- P63/mmc Sm(0001) on I4122 CdAs2(100): r2SCAN+rVV10 with HSE06 band edges (remark: this method failed a lab check: a barrier's change between two metals on one substrate; 4f levels left out) ΦBn -0.14 eV, ΦBp 1.05 eV
- W_Ni at the NiSi0.5Ge0.5(10-1)/Si0.5Ge0.5(111) interface, 1.88·10¹⁴ at./cm²: HSE06 (remark: a nearly equal site gives another shift; an idealized interface; the same calculation in r2SCAN failed its lab check) energy change on moving the impurity from the main interface site to the Ni site in the second atomic layer of NiSi0.5Ge0.5 0.00 eV, energy at the Ni site in bulk NiSi0.5Ge0.5 relative to the main interface site 0.95 eV
- CuCl(110)/GaP(110) stack: r2SCAN+rVV10 work of separation W_sep 1.17 J/m², d_min across the interface 2.17 Å, interface dipole energy -0.18 eV
- monolayer InSe on Tl(0001): r2SCAN+rVV10 energy per unit area to separate the interface into unrelaxed slabs 0.399 J/m², interlayer distance 3.143 Å, work function Φ of the contact 3.609 eV, vacuum level change (sheet-covered minus bare surface) 0.576 eV
- crystalline W3TiC4 on amorphous Al2O3: r2SCAN (remark: a learned potential made the glass) electrode work function (WF) after interface cleavage 4.073 eV, work per unit area to separate the interface without relaxation 0.911 J/m²
- YMg(100)/BaNbO3(100) stack: r2SCAN+rVV10 ideal work of separation 2.07 J/m², minimum atom–atom distance between film and substrate 2.31 Å, ΔΦ (YMg relative to BaNbO3) 0.66 eV
- Pnma Sr2Ge(001) on Pnna SnWO4(010): r2SCAN+rVV10 ideal work of separation 1.35 J/m², minimum atom–atom distance between film and substrate 2.41 Å, interface dipole potential -1.27 eV
- film of TaS2 on Ge(110): r2SCAN with HSE06 band edges (remark: this method failed its lab check) ΦBn 0.34 eV, ΦBp 0.32 eV
- a-Lu2Ti2O7/GaN gate stack: r2SCAN with hybrid band edges (remark: a learned potential made the glass; this method failed a lab check: barrier for electrons) conduction-edge offset (Lu2Ti2O7 relative to GaN) 1.022 eV
- ZrNCl monolayer contacted by Sc(0001): r2SCAN+rVV10 with HSE06 band edges (remark: the sheet didn't stay whole; this method failed a lab check: a barrier's change between two contacts, against spectra) ΦBn -0.434 eV, ΦBp 3.316 eV
- PbSe(100)/Sc2O3(100) stack: r2SCAN+rVV10 ideal work of separation 1.07 J/m², minimum atom–atom distance between film and substrate 2.27 Å, interface dipole potential 1.39 eV
- film of WSi2 on Si(111), with Ag segregated at the interface: r2SCAN with HSE06 band edges (remark: this method failed its lab check) ΦBn 0.79 eV, ΦBp 0.32 eV
- orthorhombic perovskite BaTiO3(010) contacted by V5Si3(110): r2SCAN+rVV10 with HSE06 band edges (remark: this method failed a lab check: a barrier's change between two metals on one substrate) ΦBn 0.12 eV, ΦBp 3.40 eV
- Ti3Pd gate on a-ZrO2: r2SCAN (remark: a learned potential made the glass) electrode work function (WF) after interface cleavage 3.691 eV, work per unit area to separate the interface without relaxation 4.061 J/m²
- film of TiN(001) on rhombohedral trifluoride-structured AlF3(01−12): r2SCAN+rVV10 (remark: this method failed a lab check: a work of adhesion's change between two substrates) ideal work of separation 0.44 J/m², effective work of adhesion min(W_sep, 2γ_metal) 0.44 J/m², Young's contact angle 139 deg
- Fe2B(101)/Cu3PSe4(110) stack: r2SCAN+rVV10 (remark: this method failed a lab check: work of separation) ideal work of separation 1.77 J/m²
- SiC2N4(100) contacted by ZrN(100): r2SCAN+rVV10 with HSE06 band edges (remark: this method failed a lab check: a barrier's change between two metals on one substrate) ΦBn 3.60 eV, ΦBp 1.96 eV
- Pt2Si(101)/BeSiN2(010) stack: r2SCAN+rVV10 minimum atom–atom distance between film and substrate 1.78 Å, interface dipole potential -0.05 eV
- Bi substituting for Si at the C49-TiSi2(021)/Si(110) interface, 1.19·10¹⁴ at./cm²: r2SCAN (remark: an idealized interface; this method failed its lab check) electron barrier height 0.29 eV, Schottky barrier height to p-type material, φBp 0.49 eV
- largely disordered Be3Ni on amorphous ZrO2 with 4.5 O/nm² between them: r2SCAN (remark: a learned potential made the glass) electrode work function (WF) after interface cleavage 4.276 eV
- LaScO3(001) covered by BaSnO3(110): r2SCAN+rVV10 with HSE06 band edges valence band offset ΔEv (positive if lower in LaScO3) -0.47 eV, conduction band offset ΔEc (positive if lower in LaScO3) -3.73 eV
- OsO2 on GaN(0001): r2SCAN with HSE06 band edges (remark: this method failed its lab check) ΦBn 1.72 eV, ΦBp 1.43 eV
- Rh2S3(100) contacted by ZrTe(10-10): r2SCAN+rVV10 with HSE06 band edges (remark: this method failed a lab check: a barrier's change between two metals on one substrate) ΦBn 0.62 eV, ΦBp 0.53 eV
- GaAs/AlAsSb (12.5% Sb) heterojunction on a (001) AlAs0.875Sb0.125 substrate: HSE06 + SOC conduction band offset ΔEc (positive if lower in GaAs) 0.229 eV, valence band offset ΔEv (positive if lower in AlAs0.875Sb0.125) 0.404 eV, calculated bandgap of GaAs 1.112 eV, calculated bandgap of AlAs0.875Sb0.125 1.745 eV
- P2/c MgWO4(110) on Pm-3m ScF3(110): r2SCAN+rVV10 with HSE06 band edges valence band offset ΔEv (positive if lower in ScF3) 2.62 eV, conduction band offset ΔEc (positive if lower in ScF3) -1.36 eV
- YSe(100)/Nb2GaC(0001) stack: r2SCAN+rVV10 ideal work of separation 2.27 J/m², minimum atom–atom distance between film and substrate 2.66 Å, ΔΦ (YSe relative to Nb2GaC) -2.10 eV
- GeS(100) contacted by ZrNi3(10-10): r2SCAN+rVV10 with HSE06 band edges (remark: this method failed a lab check: a barrier's change between two metals on one substrate) ΦBn 0.75 eV, ΦBp 0.94 eV
- Mo(110) on Al2SiO5(101) (andalusite structure): r2SCAN+rVV10 (remark: this method failed a lab check: a work of adhesion's change between two substrates) ideal work of separation 1.20 J/m², effective work of adhesion min(W_sep, 2γ_metal) 1.20 J/m², Young's contact angle 130 deg
- NiSi(001) film on Si(001) substrate, Ir on the Ni site at the interface, 1.12·10¹⁴ at./cm²: HSE06 (remark: an idealized interface; the same calculation in r2SCAN failed its lab check) ΔΦBn (doped − undoped) 0.01 eV
- TiO2(112) (I41/amd)/PtP2(110) stack: r2SCAN+rVV10 ideal work of separation 0.75 J/m², minimum atom–atom distance between film and substrate 1.64 Å, interface dipole potential 0.22 eV
- PbZr0.25Ge0.75O3/BaSn0.25Ti0.75O3 heterojunction on a (001) BaSn0.25Ti0.75O3 substrate: a dielectric-dependent hybrid + SOC (remark: this method failed a lab check: barrier for electrons) conduction band offset ΔEc (positive if lower in PbZr0.25Ge0.75O3) -0.369 eV
- film of Zr2Co on α-Ga2O3(0001): r2SCAN specific interface energy γi -3.80 J/m²